According to DD-r2SCAN, the vacancy–Te complex (Vac_Ga–Te_As) in GaAs (total magnetic moment 1 μB for q = -1 and 0 μB for q = -2) (remark: from an extrapolated curve; such barriers missed their lab check, and real ones can be far lower) has a classical electron-capture energy barrier from the crossing of the configuration-coordinate curves, initial charge -1 of 0.21 eV, a non-radiative electron-capture barrier by Marcus theory, starting from charge state -1 of 0.51 eV and a Marcus barrier for hole capture in charge state -2 of 0.15 eV. At the HSE06 hybrid DFT level, an Ir atom occupying a Zr lattice site in monoclinic ZrO2 (total magnetic moment 0 μB for q = -1 and 1 μB for q = -2) (remark: a lower electronic state was found; one charge is never the lowest (negative U); one vibration describes it poorly; the host also self-traps holes; from an extrapolated curve; such barriers missed their lab check, and real ones can be far lower) shows a classical barrier for hole capture at charge state -2 (configuration-coordinate diagram) of 1.37 eV and a Marcus barrier for hole capture in charge state -2 of 0.46 eV. According to r2SCAN meta-GGA, the C–Pt complex (C_i–Pt_Si) in Si (total magnetic moment 0 μB for q = 0 and 1 μB for q = -1, metastable configuration at q = 0) (remark: the same atoms are lower as another defect; a lower electronic state was found; the carrier changes its orbital on the way; from an extrapolated curve; such barriers missed their lab check, and real ones can be far lower) has a classical electron-capture energy barrier from the crossing of the configuration-coordinate curves, initial charge 0 of 0.00 eV. At the DD-r2SCAN level, Ca on Ga's site next to P on N's site in wurtzite GaN (space group P63mc) (net spin 1 μB at charge 0 and 0 μB at charge -1) (remark: the pair isn't bound at some charges; from an extrapolated curve; such barriers missed their lab check, and real ones can be far lower) shows a classical barrier for hole capture at charge state -1 (configuration-coordinate diagram) of 0.35 eV. According to DD-r2SCAN, a C atom occupying an O lattice site in ZnO (total magnetic moment 2 μB for q = 0 and 1 μB for q = -1) (remark: from an extrapolated curve; such barriers missed their lab check, and real ones can be far lower) has a classical barrier for hole capture at charge state -1 (configuration-coordinate diagram) of 1.26 eV. At the HISS level, an As atom occupying a Ga lattice site in GaP (total magnetic moment 0 μB for q = +2 and 1 μB for q = +1) (remark: the same atoms are lower as another defect; from an extrapolated curve; such barriers missed their lab check, and real ones can be far lower) shows a classical electron-capture energy barrier from the crossing of the configuration-coordinate curves, initial charge +2 of 1.80 eV. At the HISS level, O in an interstitial position in AlN (total magnetic moment 1 μB for q = -1 and 0 μB for q = -2, metastable configuration at q = -1) (remark: one charge is never the lowest (negative U); such barriers missed their lab check, and real ones can be far lower) shows a classical electron-capture energy barrier from the crossing of the configuration-coordinate curves, initial charge -1 of 0.47 eV, a non-radiative electron-capture barrier by Marcus theory, starting from charge state -1 of 0.89 eV and a Marcus barrier for hole capture in charge state -2 of 0.25 eV. According to HSE06 hybrid DFT, a Sr atom occupying a Hf lattice site in ferroelectric orthorhombic HfO2 (total magnetic moment 0 μB for q = 0 and 1 μB for q = -1) (remark: a lower electronic state was found; one charge is never the lowest (negative U); such barriers missed their lab check, and real ones can be far lower) has a classical barrier for hole capture at charge state -1 (configuration-coordinate diagram) of 0.28 eV.